In experiments on AgGaS2 (I-42d), the band gap is 2.75 eV (298 K). We ran HSE on chalcopyrite AgGaS2 (I-42d) and found that its calculated energy band gap is 2.23 eV.

We ran Boltzmann equation in r²SCAN+rVV10 on ZrSiTe4 (Cmc21, orthorhombic) and found that its fraction of the phonon thermal conductivity carried by interband tunneling at room temperature (r2SCAN BTE) is 1.00 %, its max/min LTC anisotropy at room temperature (DFT-r2SCAN + BTE) is 7.41, its lowest directional κ_L at room temperature (r2SCAN+vdW) is 1.17 W m⁻¹ K⁻¹, its mean phonon Γ/ω (r2SCAN+vdW, 300 K) is 1.3 % and its directionally averaged lattice thermal conductivity κ_L at room temperature from the r2SCAN phonon BTE is 4.29 W m⁻¹ K⁻¹.

When orthorhombic magnesium tin nitride is calculated with r²SCAN, the lattice contribution to the thermal conductivity at room temperature, maximized over direction (Boltzmann equation, r2SCAN functional) is 47.83 W m⁻¹ K⁻¹.

When yttrium platinum bismuthide (F-43m, cubic) is calculated with r²SCAN, with independent particles, the film extinction coefficient at 193 nm is 2.59 and the refractive index n of the film at 193 nm is 1.68.

When CaYO(BO3) (Pnma, orthorhombic) is calculated with r²SCAN, the net magnetic moment μ is 0.00 Bohr magnetons per atom.

We ran r²SCAN on bismuth (C2/m, monoclinic) and found that its middle principal plasma frequency normalised by the highest is 0.92, its solar absorptance α_s (flat surface) is 19 %, its daylight transmittance at a film thickness of 200 nm is 0.00 %, its −ε_1/ε_2 at 555 nm is 1.36, its reflectance at 555 nm is 79 % and its reflectance contrast between polarisations at 555 nm is 20 points.

When the (011) surface of LaIrCu (Imma) is calculated with r²SCAN, the surface energy γ is 1.23 J m⁻².

When Ti2Ta3B6 (Cmmm, orthorhombic) is calculated with r²SCAN, the net transport spin polarization along the majority-spin direction is 0.00 %, the lowest Drude plasma frequency in any crystal direction is 3.12 eV, the plasma frequency maximized over polarization directions is 4.56 eV, the ρλ product is 20.4 10⁻¹⁶ Ω m², the ρ_0λ along the optimal transport axis is 14.3 10⁻¹⁶ Ω m² and the ρ_0λ along the worst transport axis is 29.0 10⁻¹⁶ Ω m².

We ran r²SCAN on RbMg4Bi3 (P4/mmm) and found that its modulus of elasticity in shear is 12 GPa and its Young modulus is 31 GPa.

We ran r²SCAN+rVV10 on the rubidium disulfide(21-30) surface (P-62m, hexagonal) and found that its surface energy γ is 0.36 J m⁻².

We ran r²SCAN on Ti4N (Cmmm, orthorhombic) and found that its net magnetic moment μ is 0.00 Bohr magnetons per atom.

We ran Boltzmann equation in r²SCAN on Y2CTe (P63/mmc, hexagonal) (remark: without scattering by electrons; metallic, and in good metals electrons carry most of the heat; the lattice part leaves out scattering by electrons, so may be too high) and found that its max/min LTC anisotropy at room temperature (DFT-r2SCAN + BTE) is 1.14, its lattice thermal conductivity along the least conductive direction at room temperature (BTE, r2SCAN) is 5.31 W m⁻¹ K⁻¹ and its mean phonon thermal conductivity at room temperature calculated with the r2SCAN functional is 5.55 W m⁻¹ K⁻¹.